DFT results

ZrAuZn4 in P6/mmm; r2SCAN+SOC; average DOS within approximately ±0.4 eV of the Fermi level: 0.378 states/eV per atom
Sn<sub>4</sub>AgPt<sub>3</sub>La<sub>2</sub> in P-4m2, neutral Pt-site vacancy (5-fold site), supercell size: 30 atoms; DFT-HSE06; average DOS within approximately ±0.4 eV of the Fermi level: 0.373 states/eV per atom
Ni<sub>4</sub>Ca<sub>7</sub>Sr in P1; DFT-r2SCAN; average DOS within approximately ±0.4 eV of the Fermi level: 0.786 states/eV per atom; energy relative to the composition-weighted average of Ca<sub>2</sub>Ni and Sr<sub>2</sub>Ni in their C2/m forms: 4.444 meV per atom
TiTaCr4 in F-43m, Hf substituting for Ti, 1 in 4; AM05; average DOS within approximately ±0.4 eV of the Fermi level: 0.798 states/eV per atom
W2Ir9Pd in P4/mmm, Cu substituting for Pd, 1 in 4; r2SCAN+SOC; average DOS within approximately ±0.4 eV of the Fermi level: 0.621 states/eV per atom
SrMg4AgZn2 in R-3m, Au substituting for Ag, 1 in 4; DFT (LDA); average DOS within approximately ±0.4 eV of the Fermi level: 0.427 states/eV per atom
Zn<sub>2</sub>Zr<sub>4</sub>ON in Amm2; optPBE-vdW; average DOS within approximately ±0.4 eV of the Fermi level: 0.531 states/eV per atom; energy relative to the composition-weighted average of Zr<sub>2</sub>ZnO and Zr<sub>2</sub>ZnN in their Cmcm forms: 0.950 meV per atom
ReMoS<sub>3</sub>Te in Pm; DFT-r2SCAN; average DOS within approximately ±0.4 eV of the Fermi level: 0.577 states/eV per atom